First-principles data

With GGA-PBEsol, we obtain for a sheet of NbSnS4 (space group P2/m) (2 layers) a calculated band gap of 0.00 eV.
With PET-MAD-S 1.6 (machine-learned potential), we obtain for trigonal ordered Cd₀.₅Hg₀.₅S (space group P3m1) a formation energy of -0.53 eV per atom.
With SCAN, we obtain for the neutral Ti(Mo) defect in rhombohedral MoTiC₂ (space group R-3m) (vs. pure elements, 28 atoms/cell) (remark: doubtful: it includes the strain energy of another functional's geometry) a formation energy of -2.18 eV.
With MACE-MPA-0 (machine-learned potential), we obtain for the Mo(Nb) defect in A15 niobium-germanium (1/24 substitution) a ΔE_sub of -0.01 eV.
Calculations on the (010) surface of Mg3Cu5 (space group Amm2) (12.0 Å film) with GGA-PBE (remark: doubtful: it includes the strain energy of another functional's geometry) yield a surface energy per unit area of 1.23 J/m².
Calculations on the trigonal Al₃NiPd (11-20) surface (space group P3m1) (film 4.1 angstroms in thickness) with EAM (force field) yield a surface energy per unit area of 1.08 J/m².
Calculations on a neutral Ti vacancy (site 2 of 2) in Ti4InC2Sb (space group P-6m2) (32-atom cell, from the pure elements) with optB88-vdW (remark: doubtful: it includes the strain energy of another functional's geometry) yield a formation energy of 4.37 eV.
Calculations on monoclinic ordered Ga₀.₇₅Al₀.₂₅Sb₀.₅As₀.₅ (space group Pm) with GGA-PBEsol yield an average distance from Sb to its 4 nearest neighbors of 2.629 Å.
Calculations on a neutral P interstitial in GaAl5P6 (space group Pm) (24-atom cell, from the pure elements) with PBE+D3(BJ) (remark: doubtful: it includes the strain energy of another functional's geometry) yield a formation energy of 3.41 eV.
With PBE+D3(BJ), we obtain for the Au(Zn) defect in ordered chalcopyrite zinc tin phosphide (1/8 substitution) (remark: doubtful: it includes the strain energy of another functional's geometry) a ΔE_sub of 1.10 eV.
With GGA-PBEsol, we obtain for triclinic ZrCdAu₆SeS₅ (space group P1) an effective mass of electrons of 0.31 m0.
With WC, we obtain for the Cd(Bi) defect (site 2 of 2) in a sheet of Bi₂ScSbTe₆ (1/4 substitution) (remark: doubtful: it includes the strain energy of another functional's geometry) a ΔE_sub of 0.43 eV.
Calculations on Zn2STe (space group P3m1) with HSE06@PBE yield a calculated smallest direct gap of 1.137 eV.
Calculations on the chalcopyrite copper gallium diselenide (110) surface (film 6.0 angstroms in thickness) with HSE yield a calculated band gap of 1.64 eV. As measured, bulk CuGaSe2 (chalcopyrite, I-42d) has a band gap of 1.63 eV (298 K, one of two listed values).
Calculations on the neutral Se(Pb) defect (site 3 of 3) in triclinic SnPbSe₂ (space group P1) (vs. pure elements, 24 atoms/cell) with r²SCAN (remark: doubtful: it includes the strain energy of another functional's geometry) yield a formation energy of 2.33 eV.
With PET-OMAD-S (machine-learned potential), we obtain for the Te(P) defect in orthorhombic Pd₃P (space group Pnma) (1/8 substitution) a ΔE_sub of 1.99 eV.
Calculations on SnSSe (space group P3m1) with LDA yield a calculated smallest direct gap of 0.753 eV.
With PBEsol0, we obtain for monoclinic SnGe₂O₆ (space group C2) (remark: doubtful: it includes the strain energy of another functional's geometry) a GeO₂–SnO₂ mixing energy (P3221 endmembers as reference) of -9.516 meV atom⁻¹.
With PET-OMAD-S+D3(BJ) (machine-learned potential), we obtain for rhombohedral TaCu₃SeS₃ (space group R3m) a Voigt–Reuss–Hill shear modulus of 26.50 GPa, an E_Hill of 66.97 GPa, a highest phonon frequency at q = 0 for the cell used in the calculation of 404.1 cm-1, a Cu₃TaS₄–Cu₃TaSe₄ mixing energy (P-43m endmembers as reference) of -3.661 meV atom⁻¹, a ν (Hill average) of 0.264 and a longitudinal sound speed in the polycrystalline material of 3.741 km/s.
With GGA-PBE, we obtain for the (100) surface of InBi (space group P4/nmm) (9.9 Å film) a mean distance to the closest neighbouring atom of 3.140 Å, a slab thickness between the outermost nuclei of 7.314 Å and a minimum nearest-neighbour distance of 3.124 Å.
With GFN1-xTB (tight binding), we obtain for B substituting for C (site 3 of 3) in Si6C5Ge (space group Pmm2) (10% B) a D(E) averaged from about 0.4 eV below to about 0.4 eV above EF of 0.090 states/eV per atom.
With r²SCAN, we obtain for trigonal Cu₃Mn₉CN₂ (space group P-3m1) a net magnetic moment μ of 1.93 μB per atom.
With vdW-DF-cx, we obtain for the neutral Va(Cd) defect in CdCl2-type cadmium bromide (36-atom host supercell) a total spin magnetic moment of the cell of 2 Bohr magnetons and a largest local magnetic moment (spin contribution) of 0.236 Bohr magnetons.
Calculations on tetragonal ordered Sr₃Sn₀.₅Ge₀.₅O (space group P4/mmm) with GGA-PBEsol yield a formation energy of -1.52 eV per atom.
Calculations on Rb3As (space group P63/mmc) with r²SCAN (remark: doubtful) yield a D(E) averaged from about 0.4 eV below to about 0.4 eV above EF of 0.081 states/eV per atom.
Calculations on the neutral Va(Al) defect (site 2 of 2) in rhombohedral ordered Ga₀.₆Al₀.₄N (space group R3m) (40-atom host supercell) with r²SCAN yield a largest local magnetic moment (spin contribution) of 0.544 Bohr magnetons.
Calculations on orthorhombic PtSi (space group Pnma) with SCAN yield a D(E) averaged from about 0.4 eV below to about 0.4 eV above EF of 0.225 states/eV per atom.
Calculations on the ε-iron monosilicide (001) surface (space group P2₁3) (film 20.0 angstroms in thickness) with r²SCAN (remark: doubtful) yield an electron work function of 4.59 eV.
With SCAN, we obtain for trigonal ordered MoS₀.₇₅Se₀.₇₅Te₀.₅ (space group P3m1) a calculated largest gap near EF of 0.271 eV and a calculated ε(lowest unoccupied) − ε(highest occupied) of 0.271 eV.
With GGA-PBE, we obtain for rhombohedral Ag₄EuSb₂ (space group R-3m) (remark: doubtful) a D(E) averaged from about 0.4 eV below to about 0.4 eV above EF of 0.555 states/eV per atom and an electron spin polarization in an energy window around EF of 70.02 %.
With GGA-PBE, we obtain for the tetragonal Ni₂CaSi₂ (100) surface (space group I4/mmm) (film 4.0 angstroms in thickness) an electron work function of 3.89 eV.
Calculations on P substituting for Te in a sheet of PtTe2 (7.14% P) with r²SCAN yield a distance between the outermost atomic planes of 2.853 Å, a doped-site bond distance d_avg, averaged over the 3 nearest neighbours of 2.384 Å and a per-atom area change ΔA/A0 of -0.966 %.